Formula; Space group; Case; Functional; Remark; Result
Sc3Pd2In3(10-10); P-62m, No. 189; thickness t = 6.4 Å; HSE06; doubtful: it includes the strain energy of another functional's geometry; surface energy 1.51 J m-2
Ta3Ti2V2C7; R-3m, No. 166; F replacing C (F_C) (next to 6 Ta), 14.3% F-doped; HSE06; -; density of states within about 0.4 eV of the Fermi energy 0.267 states/eV per atom
NbW6Mo5(001); Immm, No. 71; thickness t = 6.7 Å; r2SCAN+SOC; -; theoretical band-gap energy 0.00 eV
SrCaO2(110); P4/mmm, No. 123; thickness t = 22.3 Å; r2SCAN+D3(BJ)-ATM; -; surface energy 0.75 J m-2
Ca2Mg5Y; I4/mmm, No. 139; neutral interstitial H (H_i), simulation box of 32 atoms; HSE12s; -; density of states within about 0.4 eV of the Fermi energy 0.552 states/eV per atom
Ba2Pt2Al; R-3m; (11-20) surface, 4.4 Å film; HSE06; -; work function Φ 2.09 eV
Rb2PBr5; I4mm; -; PET-OMat-S (machine-learned potential); -; enthalpy of formation -1.19 eV atom⁻¹
Mg2AgGaS4; Fmm2; -; MN12-SX; -; median optical transition energy 7.726 eV
InSe3; P1, No. 1; -; HISS; -; theoretical smallest direct gap 2.011 eV
RhCoZnSn(110); F-43m, No. 216; thickness t = 8.6 Å; MS-B86bl; -; net spin moment 0.33 μB per atom
In6TeS2Se3; Cm, No. 8; 2D sheet, 2-layer-thick film; r2SCAN+D3(BJ); -; electron band mass 0.19 m_0
MoPt6Pd; P4/mmm, No. 123; Ga replacing Pt (Ga_Pt) (next to 4 Pd and 8 Pt), 1 out of 24; r²SCAN; -; substitutional energy -1.22 eV